[r²SCAN+D3(BJ)] Mo2S2SeTe in P3m1, #156, Br_{Se} center, site fraction 1/4: substitutional energy = 1.14 eV
[HSE06] rock-salt NaBr, (110) surface plane, thickness t = 8.4 Å: calculated energy band gap = 4.88 eV [measured: bulk NaBr (NaCl structure, Fm-3m): band gap = 7.5 eV (approximate value)]
[PBE] GaAl3P2Sb2 in R3m, (11-20) surface, 6.2 Å film: ionisation energy = 5.08 eV
[LDA] YCl in R-3m, #166, ultrathin sheet, number of layers: 3: WF = 5.03 eV
[PBE] CoCuAl2 in P4/mmm, #123, Al_{Cu}^{0} center, periodic cell with 32 atoms: average outward breathing displacement of the defect's nearest neighbours = 0.017 Å, largest displacement of a host atom = 0.110 Å
[PBEsol] HfTa2Nb2C5 in Cm, #8: volume = 11.2 A^3/atom
[PBE] InAs, (110)-oriented slab, ~9 Å thick, outermost As replaced by Sb: conduction band minimum below the vacuum level = 3.92 eV
[PBE] BaCuB2O5 in C2, neutral O interstitial, 27-atom cell: net spin magnetisation per cell = 1 μB, maximum spin magnetic moment on a single atom = 0.469 μB
[PBEsol] CaNi2Si in P6_3/mmc, #194, (10-10) surface plane, thickness t = 6.8 Å: WF = 3.48 eV
[PBE+D3(BJ)] SbBr3 in C2/m, #12, ultrathin sheet, 1-layer: conduction band minimum below the vacuum level = 4.19 eV
[PET-OMAD-S (machine-learned potential)] NaLiH2 in P4/mmm: compression modulus = 36 GPa
[rev-vdW-DF2] WMoS2Te2 in Cm, sheet, 1 layer: formation energy = -0.48 eV per atom
[r²SCAN+D4] wurtzite HgS in P63mc, (10-10) surface, 10.8 Å film: conduction band minimum below the vacuum level = 5.04 eV
[PBEsol] Y2Sc2AlN5 in Cm: avg. distance from Sc to its 6 NNs = 2.277 Å
[PBE+D3(BJ)] PtSSe in P-3m1, #164, Cl_{S} center, site fraction 1/8: cell length a = 3.681 Å, c-axis length = 9.624 Å, avg. dopant–NN distance (3 neighbors) = 2.561 Å, lattice volume change on a per-atom basis = 1.556 %
[PBEsol] RuPtAl2 in Fm-3m, #225, Ga_{Al} center, 12.5% Ga doping: electronic density of states near the Fermi level (within about 0.4 eV) = 0.347 states/eV per atom
[PBEsol] Na3PS4, (001)-oriented slab, about 14 Å thick, orientation given in the ordered crystal's axes, with oxygen in place of the outermost sulfur: ionisation energy = 4.88 eV
[LDA (VWN)] alpha-Cr, (111) surface plane, thickness t = 4.9 Å: calculated energy band gap = 0.00 eV [measured: bulk Cr (bcc, Im-3m): band gap = 0 eV (a metal, no gap)]
[r2SCAN] GaAlN2 in Pmc2_1, #26, (010) surface plane, thickness t = 11.0 Å: conduction band minimum below the vacuum level = 3.47 eV
[PBEsol] cubic MnZrF6 in Fm-3m, #225, H_{i}^{0} center, periodic cell with 32 atoms: calculated largest energy gap near the Fermi level = 2.365 eV, calculated electronic gap between occupied and empty levels = 2.365 eV
[LDA] Zr10SiAsSb6 in P-31m, #162: density = 8.031 g/cm^3, average nearest-neighbor distance = 2.791 Å, cell length a = 8.503 Å, c-axis length = 5.766 Å, avg. distance from Si to its 8 NNs = 2.709 Å, avg. distance from As to its 8 NNs = 2.718 Å
[rSCAN] Cu in Fm-3m, #225, (111) surface plane, thickness t = 8.4 Å: electronic density of states near the Fermi level (within about 0.2 eV) = 0.318 states/eV per atom
[LDA] Fe3CoPtNi in P3m1, #156: cell length a = 3.974 Å, c-axis length = 4.960 Å, density = 11.76 g/cm^3, average nearest-neighbor distance = 2.369 Å, minimum distance between any two atoms = 2.315 Å
[PBEsol] HgZnSe2 in R3m, #160, Ga_{Hg} center, 25% gallium-substituted, -1% equibiaxial strain in (0001) ∥ cubic {111} (remark: doubtful): c-axis length = 20.70 Å
[PET-OMat-S (machine-learned potential)] MgGeN2 in R3m, #160: volume = 12.3 A^3/atom
[PBEsol] WCoSi in Pnma, (100) surface, 12.0 Å film: calculated energy band gap = 0.00 eV
[rev-vdW-DF2] PbSe in Cmcm, sheet, 4 layers (remark: doubtful): average electron effective mass = 0.11 m₀
[PBE] PdNi4 in C2/m, #12: magnetization M = 0.59 μB/atom
[MACE-MPA-0 (machine-learned potential)] Sc3InAl2N6 in C2, #5, Va_{Al}^{0} center (site 2 of 2), 36-atom supercell, referenced to the pure elements: E_f = 5.44 eV
[LDA] Hf3N4 in I-43d, neutral N vacancy, 28-atom cell (remark: doubtful): net spin magnetisation per cell = 0.076 μB, maximum spin magnetic moment on a single atom = 0.013 μB
[GFN1-xTB (tight binding)] Mo4S3Se5 in P3m1, #156 (remark: doubtful: it relaxed to a cell whose proportions differ from the given one's by over 8%): calculated largest energy gap near the Fermi level = 0.740 eV, calculated electronic gap between occupied and empty levels = 0.740 eV
[PW91] Bi2O2Se in I4/mmm, #139, Va_{O}^{0} center, 25-atom supercell, referenced to the pure elements (remark: doubtful: it includes the strain energy of another functional's geometry): E_f = 3.25 eV